[DFT (r2SCAN)] rhombohedral Hf3Ru4Al (R-3m), neutral Al-on-Hf antisite defect (14-fold site), periodic cell with 32 atoms: density of states within about 0.4 eV of the Fermi level = 0.442 states/eV per atom